Computed values

adatom of O on free-standing monolayer WSe2 (2H) under 2% biaxial compression | HSE (remark: the same atoms are lower as another defect; not checked against measurements) | formation enthalpy of the neutral defect with respect to O2(g): 0.71 eV
P on Te's site in free-standing monolayer 2H-MoTe2 | HSE (remark: not checked against measurements) | formation energy when neutral (from black P and solid Te): 0.68 eV